| Formula | Symmetry | Theory | Remark | Result |
|---|---|---|---|---|
| ScTiNbAu | P4mm, No. 99 | AM05 | - | mean density of states in a window of roughly ±0.2 eV centred on E_F 1.182 states/eV per atom |
| BaCu2HfS4 | I222 | SCAN | doubtful: it includes the strain energy of another functional's geometry | enthalpy of formation -1.36 eV atom⁻¹ |